{"compound": "hafnon (hafnium silicate)", "system": "P(Si) defect", "method": "HSE06", "remark": "this charge state isn't settled", "r_min(P–O), charge state q = +1 [angstrom]": 1.53, "P displacement from the ideal lattice site, charge state +1 [angstrom]": 0.00, "r_min(P–O), charge state q = -1 [angstrom]": 1.56, "P displacement from the ideal lattice site, charge state -1 [angstrom]": 1.10, "r_min(P–O), charge state q = -3 [angstrom]": 1.68, "P displacement from the ideal lattice site, charge state -3 [angstrom]": 0.90}
{"compound": "paratellurite (tellurium dioxide)", "system": "P(Te) defect", "method": "DD-RSH-CAM", "r_min(P–O), charge state q = +1 [angstrom]": 1.50, "P displacement from the ideal lattice site, charge state +1 [angstrom]": 0.53, "r_min(P–O), charge state q = 0 [angstrom]": 1.46, "P displacement from the ideal lattice site, charge state 0 [angstrom]": 0.61, "r_min(P–O), charge state q = -1 [angstrom]": 1.45, "P displacement from the ideal lattice site, charge state -1 [angstrom]": 0.66}
{"compound": "wurtzite zinc oxide", "space_group": "P6₃mc", "system": "Pᵢ defect", "method": "r2SCAN", "remark": "the guest may have taken a host atom's site", "r_min(P–O), charge state q = +5 [angstrom]": 1.55, "r_min(P–O), charge state q = +4 [angstrom]": 1.54}
{"compound": "ferroelectric lithium niobate", "system": "Pᵢ defect", "method": "DD-RSH-CAM", "remark": "this charge state isn't settled", "r_min(P–O), charge state q = +5 [angstrom]": 1.52, "r_min(P–O), charge state q = +3 [angstrom]": 1.56, "r_min(P–O), charge state q = +2 [angstrom]": 1.55, "r_min(P–O), charge state q = -2 [angstrom]": 1.72}